bismuth magnesium iridium oxide (Bi2MgIrO6) in P21/c
functional: r2SCAN
sizes of spin moments (with spin-orbit coupling, Ir): 0.27 μB
net spin moment (with spin-orbit coupling): 0.59 μB per formula unit